MACE-MPA-0+D3(BJ) (machine-learned potential) gives the V_O^0 defect (6-fold site) in Ba2Sc2O5 in Ima2, orthorhombic (36-atom supercell, referenced to the pure elements) an E_form of 5.00 eV.
r2SCAN gives a neutral Y interstitial in YMo2Si2C in P4/mmm (48-atom cell, from the pure elements) an E_form of 4.68 eV.
PBEsol gives the H_i^0 defect in ordered Mg0.1Cd0.1Zn0.8Te in P1, triclinic (40-atom supercell, referenced to the pure elements) (remark: doubtful) an E_form of 1.68 eV.
LDA gives the V_In^0 defect (next to 2 P and 2 Sb) in In6NPSb4 in Pmm2, orthorhombic (24-atom supercell, referenced to the pure elements) (remark: doubtful: it includes the strain energy of another functional's geometry) an E_form of 3.10 eV.
PBEsol gives the Cd_Zn^0 defect in ordered Cd0.5Zn1.5SnO4 in R-3m, rhombohedral (28-atom supercell, referenced to the pure elements) an E_form of 0.90 eV.
r2SCAN gives a neutral Cu interstitial in SrCuCrS3 in P21/m (24-atom cell, from the pure elements) an E_form of 1.61 eV.
HSE06 gives the V_Au^0 defect in AuAg2In in I4/mmm, tetragonal (36-atom supercell, referenced to the pure elements) (remark: doubtful: it includes the strain energy of another functional's geometry) an E_form of 0.77 eV.
PBEsol predicts that the Hg_Se^0 defect in ordered HgS0.25Se0.5Te0.25 in I-42m, tetragonal (32-atom supercell, referenced to the pure elements) has an E_form of 1.77 eV.
PET-OMAD-S (machine-learned potential) gives the Se_Ga^0 defect in a sheet of Ni5GaSe2 (32-atom supercell, referenced to the pure elements) an E_form of 1.52 eV.
r2SCAN+D3(BJ)-ATM predicts that the In_Al^0 defect (site 1 of 4) in ordered In0.25Al0.75P in P-4m2, tetragonal (32-atom supercell, referenced to the pure elements) has an E_form of 0.80 eV.
HSE06 gives the V_Fe^0 defect in Sr3Fe2GaO9 in P-3m1, trigonal (45-atom supercell, referenced to the pure elements) (remark: doubtful: it includes the strain energy of another functional's geometry) an E_form of 9.62 eV.
MACE-MPA-0 (machine-learned potential) gives the V_Nb^0 defect (site 1 of 2) in Nb2TiSiC4 in P3m1, trigonal (32-atom supercell, referenced to the pure elements) an E_form of 4.60 eV.
optB88-vdW predicts that neutral vanadium on the Ta site in Ta2VW3 in P4/mmm, tetragonal (24-atom supercell, referenced to the pure elements) (remark: doubtful: it includes the strain energy of another functional's geometry) has an E_form of 0.15 eV.
PET-OMat-S (machine-learned potential) gives a neutral Sr-on-Ba antisite in BaSrSi in Pnma (24-atom cell, from the pure elements) an E_form of 0.02 eV.
PBEsol predicts that a neutral Xe interstitial in Sr2PtZn7 in P-4m2 (30-atom cell, from the pure elements) has an E_form of 6.37 eV.
HSE06 predicts that a neutral Ni-on-Mg antisite (site 1 of 3) in Mg5Ni3O8 in R-3m (32-atom cell, from the pure elements) (remark: doubtful: it includes the strain energy of another functional's geometry) has an E_form of 2.67 eV.
HSE06 gives a neutral C interstitial in Ca2AgGa5 in P21/m (32-atom cell, from the pure elements) (remark: doubtful: it includes the strain energy of another functional's geometry) an E_form of 3.04 eV.
HSE06 predicts that the O_i^0 defect in Cs3SO4F in P-43m, cubic (36-atom supercell, referenced to the pure elements) (remark: doubtful: it includes the strain energy of another functional's geometry) has an E_form of 3.46 eV.
r2SCAN predicts that the V_Se^0 defect in InSeS in P21/c, monoclinic (24-atom supercell, referenced to the pure elements) has an E_form of 1.04 eV.
HSE06 predicts that a neutral Ge vacancy (site 2 of 7) in Sn6Ge7Si3 in Pm (32-atom cell, from the pure elements) (remark: doubtful: it includes the strain energy of another functional's geometry) has an E_form of 2.31 eV.
r2SCAN predicts that a neutral Au-on-Sr antisite in Sr2CoAuN in P4/mmm (30-atom cell, from the pure elements) has an E_form of 2.51 eV.
r2SCAN predicts that a neutral Ge-on-Co antisite in Co3Ga3Ge in R-3m (28-atom cell, from the pure elements) has an E_form of 2.92 eV.
PET-OMat-S (machine-learned potential) predicts that the Pd_Pt^0 defect in PtPd2Ni5 in Pmm2, orthorhombic (32-atom supercell, referenced to the pure elements) has an E_form of 0.31 eV.
PBEsol gives a neutral Ga interstitial in Hf5Ga3 in P63/mcm (32-atom cell, Ga-rich) an E_form of 0.09 eV.